First-principles data

- methylated a-SiO₂ (SiOCH model) with 2.8 Si-CH₃ and 1.4 OH per nm², reaction C2H3O2* + H2O → AcOH + OH* at a full inhibitor layer of acetic acid (bound by AcOH + OH* → C2H3O2* + H2O; 0.7 per nm²), slab cell with a surface area of 1.45 nm²: optB88-vdW//r2SCAN+rVV10 (remark: r2SCAN+rVV10 missed its lab check on layers' densities and losses; one patch of a glass that a learned potential made; the slab may have a lower form) activation barrier from the adsorbed state 0.51 eV, apparent activation energy relative to the separated reactants -0.02 eV, reaction energy before product desorption, relative to the separated reactants -0.52 eV, net reaction energy with reactants and products at infinite separation 0.04 eV, energy cost of desorbing the volatile by-product 0.55 eV